TaW3 intermetallic in Cmmm, (010) surface plane, film thickness 9.0 Å / rev-vdW-DF2 / work function 5.00 eV
GaSbSe2Te in Cm, free-standing 2D crystal, number of layers: 2 / PBEsol+D3(BJ) (remark: doubtful) / work function 4.62 eV
Cs2SnBrCl5 in I4mm, (100) surface, 11.1 Å film / PBEsol / mean nearest-neighbour distance 2.715 Å / extent of the slab's atomic coordinates along the surface normal 10.79 Å / separation of the closest pair of atoms 2.428 Å
Ti2N2O in Cc / PBE / compression modulus 211 GPa
lithium iron arsenide (LiFeAs) in P4/nmm, (100) surface plane, film thickness 7.6 Å / PBE / work function 4.13 eV
GeSiTi2 (100) surface in C2/m, film thickness 4.3 Å / LDA / work function 3.94 eV
BiSb3SeTe5 in Cm, free-standing 2D crystal, number of layers: 2 / r2SCAN+rVV10 / ionization potential (IP) 4.86 eV
scandium indium telluride (ScIn3Te4) in I-42m, (100) surface plane, film thickness 12.4 Å / PBE / electron affinity (EA) 4.54 eV
Ti2W3 intermetallic in C2/m, (100) surface plane, film thickness 19.3 Å / PBEsol / density of states within about 0.2 eV of the Fermi energy 1.109 states/eV per atom
Ge2SiN4 in I-42d, C substituting for N, 1 in 16 / PBE / net spin magnetisation per cell 0.999 μB / maximum atom-resolved spin moment 0.360 μB
GeO4Ti (001) surface in P-421m, film thickness 5.9 Å / r²SCAN / electron affinity (EA) 4.97 eV
AlAs3B3Sb in R3m / PET-OMAD-S+D3(BJ) (machine-learned potential) / Voigt–Reuss–Hill shear modulus 65.12 GPa / Hill-averaged Young's modulus 161.6 GPa / maximum zone-centre phonon frequency ω_max of the modelled cell 664.6 cm-1 / E_mix (ref. AlB3Sb4 and AlB3As4, both P-43m) 32.18 meV/atom
Al2As3In2Sb in Amm2 / PBEsol / enthalpy of formation -0.22 eV atom⁻¹
carbon (C) in R-3m, free-standing 2D crystal, number of layers: 4 / rev-vdW-DF2 (remark: without LO-TO splitting) / top zone-centre optical mode 1574 cm-1
F2LuSe2Y in R-3m, Hf_Lu, 1/4 substitution / PBEsol0 (remark: doubtful) / net spin magnetisation per cell 0.250 μB / maximum atom-resolved spin moment 0.086 μB
calcium nickel zinc phosphide (CaNiZnP2) in I-4m2, Ag_Ni, 1/5 substitution / PET-OMat-S (machine-learned potential) / substitution energy E_sub 0.99 eV
MoGaAs in I4mm, (100) surface, 4.9 Å film / RPBE / work function 4.45 eV
C3GeSi3Sn (11-20) surface in P3m1, film thickness 5.1 Å / PBE / E_surf 1.02 J m-2
lithium cobalt phosphide (LiCo6P4) in P-6m2 / SCAN / density of states within about 0.4 eV of the Fermi energy 0.498 states/eV per atom
AgNiIn intermetallic in I4mm / r²SCAN / density of states within about 0.2 eV of the Fermi energy 0.467 states/eV per atom / average v_F 6.973 10⁵ m/s
indium aluminum oxide (InAlO3) in R32 / MACE-MPA-0 (machine-learned potential) / Voigt–Reuss–Hill shear modulus 86.37 GPa / Hill-averaged Young's modulus 224.4 GPa / elastic constant C11 331.6 GPa / elastic constant C12 156.4 GPa / elastic constant C13 109.4 GPa / elastic constant C33 277.4 GPa
CaF2-type cobalt disilicide, neutral v_Si, supercell size: 24 atoms / BLYP / density of states within about 0.4 eV of the Fermi energy 0.434 states/eV per atom
hafnium zirconium titanium nitride (HfZr2TiN2) in Amm2, (010) surface plane, film thickness 11.4 Å / optB88-vdW (remark: doubtful: it includes the strain energy of another functional's geometry) / E_surf 2.50 J m-2
SSeZn2 in Cm, neutral v_S (site 1 of 3), supercell size: 36 atoms, reference: pure elements / WC / E_form 3.87 eV